First-principles data

| Formula | Space group | Case | Functional | Remark | Electron affinity χ [eV] |
|---|---|---|---|---|---|
| PbSnSSe | R3m | (11-20) surface, 6.4 Å film | GGA-PBE | - | 3.9 |
| monoclinic MgCd2Zn3O6 | C2 | (100)-oriented surface, film thickness 10.1 Å | r²SCAN | - | 4.6 |
| monoclinic BaSeS3 | P21/m | (001)-oriented surface, film thickness 13.6 Å | PBE0@PBE | - | 3.2 |
| Mg2AsI | R3m | (11-20) surface, 6.6 Å film | GGA-PBE | doubtful: the cell's symmetry or starting geometry may have kept it from a lower structure | 3.5 |
| rhombohedral Ga2S3 | R-3 | (11-20)-oriented surface, film thickness 6.2 Å | GGA-PBE | doubtful: the cells may differ in a second way, such as a distortion that only some of them made, so their differences needn't come from the stated change | 4.3 |
| trigonal SnGe4Si | P3m1 | (11-20)-oriented surface, film thickness: 6.1 Å, termination: H | GGA-PBEsol | - | 3.5 |
| tetragonal CdO | P42/mnm | (001)-oriented surface, film thickness 3.6 Å | r²SCAN | - | 4.6 |
| orthorhombic AgNO2 | Imm2 | 2D sheet, N = 2 layers | HSE06@PBE | - | 4.9 |
| SnGeBi4Te8 | C2/m | sheet, 2 layers | rev-vdW-DF2 | - | 4.5 |
| GeSe | - | substitutional C on the Ge site in a sheet, +0.75% in-plane biaxial strain, 1 in 16 substituted | HSEsol | - | 4.0 |
| 2H-SiC | - | (10-10)-oriented surface, film thickness: 10.7 Å, termination: H | r²SCAN | - | 2.0 |
| scheelite-type PbWO4 | I41/a | (001) surface, 9.0 Å film | PBE0@PBE | - | 3.1 |
| rhombohedral Sn3S2Se4 | R3 | 2D sheet, N = 2 layers | PBE+D3 | doubtful | 5.4 |
| SiGe | Ama2 | (010) surface, 16.6 Å film, hydrogen-capped | PBE0@PBE | - | 3.2 |
| InS | - | 2D sheet | LAK | - | 4.2 |
| Sn3SSe5 | - | neutral Se vacancy (site 1 of 5) in a sheet, cell size N_atoms = 27 | GGA-PBEsol | doubtful | 5.1 |